DFT results

| formula | space group | system | functional | computed band-gap energy [eV] |
|---|---|---|---|---|
| NiAlGe | F-43m | at 12 GPa | DFT (LDA) | 0.00 |
| Re9C2N | P-62m | - | hybrid DFT (HSE06) | 0.00 |
| Sn2O3 | R-3 | - | DFT (r2SCAN) | 2.71 |
| Li3Nb3Fe2OsSn3 | Imm2 | - | hybrid DFT (HSE06) | 1.07 |